## EuHf(BO₃)₂ (space group R3̄)
r2SCAN results
electrons per atom (filled shells, Eu 5d): 0.7
band centre from the valence band top (filled shells, Eu 5d): -7.23 eV
electrons per atom (filled shells, Eu 4f): 7.0
band centre from the valence band top (filled shells, Eu 4f): -0.07 eV
electrons per atom (filled shells, Hf 5d): 1.7
band centre from the valence band top (filled shells, Hf 5d): -8.07 eV